Computed values

crystal; symmetry; system; theory; result; observed
HfKLiS3; Cmcm; -; HSE; calculated bandgap energy 2.50 eV; -
AsI2PTe2; P3m1; -; HSE; calculated bandgap energy 1.24 eV; -
MoO2Cl2 (molybdenum dichloride dioxide); Pna21; -; r²SCAN; formation enthalpy -1.63 eV atom⁻¹; MoO2Cl2 (phase not stated): formation enthalpy = -732.1 kJ/mol, or -1.518 eV/atom (298 K)
F2HKZn; P4/mmm; -; HSE06+D3; atomic volume 12.4 Å3/atom; -
K2NiP2; Cmcm; -; HSE; calculated minimum direct energy gap 1.84 eV; -
half-Heusler LiZnAs; F-43m; -; r²SCAN; "calculated density 4.75 g/cm3; E_hull (compound itself excluded from the hull) -123 meV/atom; cohesive energy 2.60 eV atom⁻¹"; density = 4.58 g/cm³ (zincblende)
delafossite silver indium oxide; R-3m; -; r2SCAN+rVV10; "calculated density 7.25 g/cm3; E_hull (compound itself excluded from the hull) -21 meV/atom; cohesive energy 4.15 eV atom⁻¹"; -
LaScZn2; P4/mmm; without spin polarization; r²SCAN; "calculated density 5.90 g/cm3; cohesive energy 3.07 eV atom⁻¹; total density of states (TDOS) at EF 1.041 per eV per atom"; -